Calculations on a Ga atom (bonded to 4 O; to 5 O without the defect; 2.10 Å from the defect) at an O vacancy (charge 0; the missing O was bonded to 2 Ga and 1 Zn; nearest metals Ga at 1.4 Å, Zn at 1.4 Å, Ga at 2.1 Å, Zn at 3.5 Å and Zn at 3.6 Å) in amorphous InGaZnO4 (cooled at 3 K/ps) with LAK on r²SCAN geometries (remark: such values missed their lab check; a learned potential made the glass) yield a quadrupole coupling C_Q of ⁷¹Ga of -24.8 MHz.

Calculations on a Ga atom (bonded to 5 O; 3.34 Å from the defect) at an O vacancy holding one H (charge +1; as H on metal; the missing O was bonded to 3 Ga; nearest metals Ga at 1.8 Å, Ga at 2.2 Å, Ga at 2.4 Å, Ga at 3.3 Å and Ga at 3.5 Å) in non-crystalline Ga-Zn oxide of metal composition Ga:Zn = 5:1 with HSE06 on r²SCAN geometries (remark: such values missed their lab check; a learned potential made the glass; the sign means little, as η is near 1) yield a quadrupole coupling C_Q of ⁷¹Ga of 9.3 MHz.